{"formula": "Na", "sg": "Im-3m", "case": "-2.25% biaxial strain in the (111) plane, other dimensions held", "xc": "DFT-HSE06", "calculated band gap [eV]": 0.00, "experimental value": "unstrained Na (bcc, Im-3m): band gap 0 eV (a metal, no gap)"}
{"formula": "CsC2", "sg": "I4/mmm", "xc": "DFT-HSE06", "cell volume per atom [Å^3/atom]": 29.8}
{"formula": "Ge2BiSbS5", "sg": "Cm", "case": "lattice fixed to that of Ge2BiSbSe5", "xc": "DFT-HSE06", "calculated band gap [eV]": 0.93}
{"formula": "ZnN6", "sg": "P21/c", "xc": "rVV10", "cell volume per atom [Å^3/atom]": 13.9}
{"formula": "Na2TiTeO6", "sg": "R-3", "xc": "DFT-r2SCAN", "hole conductivity effective mass (directional harmonic mean) [m0]": 2.358}
{"formula": "Ti2BC", "sg": "Amm2", "xc": "DFT-r2SCAN", "cell volume per atom [Å^3/atom]": 9.8}
{"formula": "Ca6Se5", "sg": "C2/m", "xc": "DFT-r2SCAN", "max. Γ phonon freq. (computed cell) [cm⁻¹]": 246.5}
{"formula": "LaAu4ZnIn", "sg": "I-4m2", "xc": "DFT-r2SCAN", "E_form [eV atom⁻¹]": -0.58}
{"formula": "Ge8SnSi", "sg": "Cm", "xc": "PET-OMAD-S (machine-learned potential)", "G_Hill [GPa]": 35.33, "polycrystalline Young's modulus (Hill) [GPa]": 89.04, "max. Γ phonon freq. (computed cell) [cm⁻¹]": 372.6, "enthalpy of mixing ΔH_mix from the C2/m end members Ge4Si and Ge4Sn [meV atom⁻¹]": 7.130, "Poisson's ratio (Hill)": 0.260, "estimated Vickers hardness (empirical correlation) [GPa]": 5.334}
{"formula": "SrPt2B2C", "sg": "I4/mmm", "xc": "DFT-r2SCAN", "room-temperature resistivity [μΩ-cm]": 15.9}
{"formula": "CaTlSCl", "sg": "R3m", "xc": "optPBE-vdW", "calculated lowest direct bandgap [eV]": 3.027}
{"formula": "TaSi", "sg": "Cmcm", "xc": "DFT (LDA)", "softest optical mode frequency at q = 0 (negative if unstable) [cm⁻¹]": 139.1}